Calculated properties

W₂NbGeSi₅ (Cm) was studied in GGA-PBEsol (remark: doubtful: it includes the strain energy of another functional's geometry), where its energy of formation equals -0.42 eV per atom.